Calculations on the point defect Ta<sub>Bi</sub> in BiSbTe<sub>3</sub> (P2/m) (ordered alloy) with DD-RSH-CAM yield a closest tantalum–tellurium distance, charge state +2 of 2.77 Å, a Δr(Ta) from the lattice site, q = +2 of 0.24 Å, a closest tantalum–tellurium distance, charge state +1 of 2.78 Å, a Δr(Ta) from the lattice site, q = +1 of 0.22 Å, a closest tantalum–tellurium distance, charge state 0 of 2.80 Å and a Δr(Ta) from the lattice site, q = 0 of 0.20 Å.